Compound & Space group & Case & Theory & Remark & Electronic DOS in a window of about ±0.4 eV centered on the Fermi energy [states/eV per atom] \\
\hline
Ta7NbN4 & #156 & neutral vacant tantalum site (Va_{Ta}) (site 1 of 7), periodic cell with 48 atoms & PBEsol & - & 0.409 \\
ZrTe2 & #186 & tellurium-site antimony (Sb_{Te}) (site 2 of 2), 1-in-16 replacement & TASK & doubtful: the average over energy may be far from the value at the Fermi level itself, and can even change the other way & 0.206 \\
Ca2RuZn3 & #166 & - & PBEsol+SOC & - & 0.509 \\
Au5Cu6Zn & #71 & - & HSE06 & - & 0.234 \\